Crystal, Symmetry, Case, Theory, Hole eff. mass (directional harmonic avg.) [mₑ], E_strained − E_unstrained [meV atom⁻¹], Average in-plane stress (σ_xx + σ_yy)/2 (tensile > 0) [GPa]
defect chalcopyrite ZnGa2Se4, I-4, +2% biaxial strain in the (001) plane, DFT (PBE), 0.396, 2.979, 1.004